Formula  Symmetry  Case  Functional  Remark  Result
polar orthorhombic (Pca21) HfO2 with La on 6.25% of the cation sites, Y on 6.25% of the cation sites and compensating vacancies on 3.12% of the O sites  -  stress-free, one quasi-random Hf28La2Y2O62 cell, lowest unconstrained path found for polarization reversal in 32 formula units  DFT-LDA  not checked against measurements  polarisation switching barrier 5.8 meV per formula unit
Ir(111) + 1.0 F nm⁻² (terrace)  -  etch step *IrF4 + *F → IrF5(g) (the Ir is an adatom, and takes F from the terrace), 1.02 nm² surface cell  r²SCAN+rVV10  not checked against measurements; other bonds change too; the open-shell product is less sure  ΔE to the separated products 4.20 eV; product desorption energy 3.93 eV; ΔE_des of the volatile product from its most stable adsorbed configuration located 4.09 eV
one Ag atom on free-standing monolayer 1H-MoS2 with two S vacancies, one in each face and as close as they can be, at 6% biaxial tension  -  -  RPBE on r²SCAN+rVV10 geometries  the same calculation in r2SCAN+rVV10 missed its lab check  binding energy at the global-minimum site with respect to the free atom, positive if bound 2.00 eV; transition-state energy for penetration relative to the free atom -0.36 eV; energy of the lowest-energy site referenced to the adatom on the pristine sheet -1.65 eV; ΔETS for passing through the sheet (ref. adatom on pristine sheet) -0.01 eV
amorphous SiO2 surface bearing 4.1 OH groups per nm²  -  reaction O-H* + Mo(cht)(CO)3 → O-Mo(CO)3(cht·H)* (Mo(cht)(CO)3 = tricarbonyl(cycloheptatriene)molybdenum) at a full inhibitor layer of (dimethylamino)trimethylsilane (bound by SiMe3(NMe2) + H* → SiC3H9* + C2H7N; 2.8 per nm²), less one molecule per cell,, 1.45 nm² supercell, gas pressure 10 Pa  transition-state theory on ωB97M-V//r²SCAN+rVV10  not checked against measurements; from a constrained structure, not a true saddle; one patch of a glass that a learned potential made; the product can fall back, so it assumes a further step that takes 1 s; the slab has a lower form; with estimated vibrations  base-10 logarithm of the per-site net rate in s⁻¹ at 150 °C, assuming no competing reactions -10.1; base-10 logarithm of the per-site net rate in s⁻¹ at 250 °C, assuming no competing reactions -10.8; base-10 logarithm of the per-site net rate in s⁻¹ at 350 °C, assuming no competing reactions -11.3
InGaZnO4 in a low-density amorphous state at 5.24 g/cm³  -  O atom (bonded to 2 In and 2 Zn; to 1 In and 2 Zn without the defect; 3.11 Å from the defect) at an O vacancy (charge 0; the missing O was bonded to 3 In and 1 Zn; nearest metals In at 1.5 Å, In at 2.0 Å, Zn at 2.8 Å, In at 2.8 Å and In at 3.3 Å)  HSE06 on r²SCAN geometries  such values missed their lab check; a learned potential made the glass  electric quadrupole coupling constant C_Q of the O-17 nucleus 1.22 MHz
adsorbate-free W (110) facet  -  surface W atom (bonded to 10 W, and to F and Cl of the adsorbate; 0.1 Å above the adsorbate-free surface's top heavy atom) beside reacted ClF3 (split into Cl (on W) and 3 × F (on W)), adsorption density 0.88 nm⁻²  r²SCAN+rVV10  other products may be lower  d_min(W–W) 2.64 Å; longest W–W bond length 3.20 Å; length of the W-F bond to the adsorbed species 2.35 Å; length of the W-Cl bond to the adsorbed species 2.58 Å
the reaction H2* + F* → HF* + H* on Al-terminated Al3Ti(110)  -  -  optB88-vdW//rev-vdW-DF2  the same calculation in rev-vdW-DF2 missed its lab check; the saddle has no imaginary mode on a rigid slab; DFT didn't follow the whole path  barrier height from the separately adsorbed reactants 1.38 eV
Al(Me-amd)(CH3)* → Al(Me-amd)* + CH3* on the Al/Sc-terminated Al3Sc(111) surface  -  Me-amd: N,N'-dimethylacetamidinate  optB88-vdW//rev-vdW-DF2  this method puts whole depositions too far uphill  ΔEr (each adsorbed species calculated separately) 0.41 eV
In-doped 4H-SiC (P6₃mc, 1.0×10²¹ cm⁻³, 2.08% of C sites substituted)  -  r2SCAN cell dimensions of the dopant-free crystal, periodic neutral dopants, h site 4-fold coordinated by Si, local point group 3m, spin-orbit effects excluded  LAK on r²SCAN geometries  not checked against measurements; another form is close in energy, and other methods may prefer it  doping-induced energy shift of the lowest VBM sublevel, majority spin -0.183 eV; spectral weight carried by the lowest level split from the top of the valence band, for majority spin 78 %; shift due to doping of the second-lowest majority-spin level arising from the splitting of the valence band maximum (VBM) 1.298 eV; spectral weight of the 2nd-lowest sublevel of the split VB edge for majority spin 15 %
amorphous Ga-Zn oxide (Ga:Zn = 1:1)  -  Ga atom (bonded to 4 O and 1 H; to 4 O without the defect; 1.82 Å from the defect) at an O vacancy holding two H (charge 0; as two H on metals; the missing O was bonded to 2 Ga and 1 Zn; nearest metals Ga at 1.8 Å, Zn at 1.9 Å, Ga at 2.2 Å, Zn at 3.2 Å and Ga at 3.2 Å)  r2SCAN meta-GGA  such values missed their lab check; a learned potential made the glass  C_Q(⁷¹Ga) -12.7 MHz; asymmetry parameter of the nuclear quadrupole interaction 0.85
gaseous TiOF  -  name: fluorooxotitanium  ωB97M-V//ωB97X-D3(BJ)  not checked against measurements; unsure, as CCSD(T) disagrees  vertical ionisation energy (VIE) 8.67 eV
amorphous Al2O3 on amorphous SiO2  -  Al atom (bonded to 4 O at 1.76 to 1.91 Å and 1 F at 2.02 Å; bonded to the added F; 2.0 Å into the amorphous Al2O3 from the interface) at an O vacancy with added F (charge +1; 0.3 Å into the amorphous Al2O3 from the interface) in a stack  HSE06 ΔSCF  atoms' shifts narrowly missed their lab check; one small model of the interface; includes a wider rearrangement of the stack; the frozen core made Al's shifts 12% off in test molecules  Al 2p core-level shift with respect to the mean binding energy in the interior of a-Al2O3 without the defect 1.00 eV
Pca2₁ ZrO2 with Gd on 12.5% and Nb on 12.5% of the cation sites  -  zero stress, single Zr24Gd4Nb4O64 SQS, lowest-energy unconstrained switching path found, 32 f.u. reversed  HSE06 on r²SCAN+rVV10 geometries  the saddle is unconfirmed; 4f levels left out  theoretical E_gap (at the transition state) 4.84 eV
gas-phase protolysis CoCp(CO)2 + HI → CoI(CO)2 + CpH  -  -  PW6B95-D3(BJ)//ωB97X-D3(BJ)  the same calculation in ωB97M-V missed its lab check on transition metals' reaction enthalpies  ΔH_rxn at 298 K 14.9 kJ/mol
cubic boron monoarsenide  #216  H interstitial, most stable geometry for each charge state  DD-r²SCAN  not checked against measurements  lowest diagonal component of the elastic dipole tensor in its principal axes, for charge state +1 and a Fermi level at the valence band edge (positive if it swells the crystal) 4.3 eV; middle of the three eigenvalues of the elastic dipole P, charge state q = +1, Fermi level pinned at the VBM, P > 0 for expansion 4.4 eV; highest elastic dipole principal value for the defect with charge +1, Fermi level at the top of the valence band (expansion positive) 12.9 eV
surface reaction SiH2Cl* → SiH2* + Cl* on the Si-terminated IrSi(011) surface (axes b < a < c)  -  -  rev-vdW-DF2  this method missed its lab check  Ea from the adsorbed reactant 0.13 eV